Crystal	Space group	Case	Method	Remark	Result
In2S3	R-3m	-	SevenNet-l3i5+D3(BJ) (machine-learned potential)	-	shear modulus (Hill average) 17.84 GPa; Young's modulus (Hill average) 46.64 GPa; elastic constant C11 104.6 GPa; elastic constant C12 48.54 GPa; elastic constant C13 17.98 GPa; elastic constant C33 40.19 GPa
Al2SeS	P-6m2	on the lattice of Ga2SeS	PBE+D3(BJ)	without LO-TO splitting	highest zone-center phonon frequency 477 cm-1
CoTi<sub>2</sub>Al	#160	-	DFT (PBE)	-	volume 15.1 Å³/atom
TaNb3P4	C2	-	DFT (PBEsol)	-	volume 15.5 Å³/atom
MgPbBi<sub>2</sub>	#123	under biaxial strain of +2.4% in the (001) plane	optB86b-vdW	doubtful	mean Fermi velocity 8.608 10⁵ m/s
antifluorite dilithium oxide	-	under biaxial strain of +3.6% in the (110) plane	HSE06+D3(BJ)	doubtful: it includes the strain energy of another functional's geometry	energy relative to the unstrained cell 30.42 meV/atom
CuGaAl	#69	under biaxial strain of -1.5% in the (001) plane	DFT (PBEsol)	-	volume 14.4 Å³/atom
TiSi (titanium monosilicide)	#65	under biaxial strain of -1.2% in the (100) plane	PET-OMAD-S (machine-learned potential)	-	lowest optical phonon at the zone centre (negative if imaginary) 210.6 cm⁻¹